Computed values

[r²SCAN+SOC] PdSeO3 (#62): hole-band spin splitting = 0.00 meV, spin-splitting parameter α of the valence band = 0.00 eV Å, spin-orbit-induced spin splitting in the conduction band = 0.00 meV, spin-splitting coefficient α for conduction electrons = 0.00 eV Å